r2SCAN+D3(BJ)-ATM predicts that a neutral Sb-on-S antisite (next to 1 Cu and 1 S) in Rb2Ba3Cu2Sb2S10 (C2/m) (38-atom cell, from the pure elements) (remark: doubtful: it includes the strain energy of another functional's geometry) has an E_form of 1.85 eV.
PBEsol predicts that a neutral Al vacancy (site 2 of 4) in Sc2GaAl5N8 (Cm) (64-atom cell, from the pure elements) has an E_form of 9.62 eV.
rev-vdW-DF2 predicts that a V_Pd^× center in hexagonal Pd3In (P6_3/mmc, #194) (24-atom supercell, Pd-rich conditions) (remark: doubtful: it includes the strain energy of another functional's geometry) has an E_form of 1.01 eV.
PBEsol predicts that a neutral H interstitial in HfPd2Ag (P4/mmm) (32-atom cell, from the pure elements) (remark: doubtful) has an E_form of 0.14 eV.
PET-OMat-S (machine-learned potential) predicts that a V_Al^× center (site 2 of 3) in triclinic GaAl3N4 (P-1, #2) (32-atom simulation cell, with respect to the elemental phases) has an E_form of 7.24 eV.
PBEsol predicts that a Ge_Fe^× center in tetragonal CaMnFeGe2 (I-4m2, #119) (25-atom simulation cell, with respect to the elemental phases) has an E_form of 0.87 eV.
PBEsol gives a Te_Cd^× center (site 1 of 4) in rhombohedral Cd4Zn3SeTe6 (R3m, #160) (42-atom simulation cell, with respect to the elemental phases) an E_form of 2.24 eV.
PBEsol gives a V_S^× center in orthorhombic RaAg2SnS4 (I222, #23) (32-atom simulation cell, with respect to the elemental phases) an E_form of 1.44 eV.
MACE-MPA-0 (machine-learned potential) predicts that a neutral Ca vacancy in Ca3SiO5 (P63mc) (36-atom cell, from the pure elements) has an E_form of 6.99 eV.
HSE06 predicts that a K_In^× center in monoclinic K2NaInAs2 (C2/c, #15) (24-atom simulation cell, with respect to the elemental phases) (remark: doubtful: it includes the strain energy of another functional's geometry) has an E_form of 2.74 eV.
PBEsol predicts that a La_i^× center in trigonal La3SeS2 (P-3m1, #164) (24-atom simulation cell, with respect to the elemental phases) has an E_form of 4.83 eV.
PBEsol predicts that a V_Al^× center (2-fold site) in tetragonal CoAl5 (I4/mcm, #140) (24-atom supercell, Co-rich conditions) has an E_form of 1.39 eV.
r2SCAN gives a V_Au^× center in rhombohedral BaAu3Si (R3, #146) (35-atom simulation cell, with respect to the elemental phases) (remark: doubtful: it includes the strain energy of another functional's geometry) an E_form of 0.45 eV.
r2SCAN+D4+SOC gives a V_S^× center (site 1 of 3) in orthorhombic Zn6S5Se (C222, #21) (24-atom simulation cell, with respect to the elemental phases) (remark: doubtful: it includes the strain energy of another functional's geometry) an E_form of 4.44 eV.
SevenNet-l3i5 (machine-learned potential) predicts that a V_F^× center in monoclinic Rb2OsF2Cl4 (C2/m, #12) (36-atom simulation cell, with respect to the elemental phases) has an E_form of 3.83 eV.
rev-vdW-DF2 predicts that a Sn_Pd^× center in orthorhombic Sr5Pd2Sn (Fmmm, #69) (32-atom simulation cell, with respect to the elemental phases) (remark: doubtful: it includes the strain energy of another functional's geometry) has an E_form of -0.04 eV.